When the reaction O-H* + MoO2Cl2 → O-MoO2Cl* + HCl at a full inhibitor layer of butylphosphonic acid (bound by BuPO3H2 + OH* → PC4H10O3* + H2O; 3.4 per nm²), less one molecule per cell, on amorphous SiO2 with 4.1 OH per nm² (1.45 nm² cell) is calculated with ωB97M-V//r²SCAN+rVV10 (remark: not checked against measurements; an unconfirmed saddle; one patch of a glass that a learned potential made; the slab has a lower form), the transition-state energy (relative to the separated reactants) is -0.18 eV and the activation barrier (from the adsorbed state) is 1.09 eV.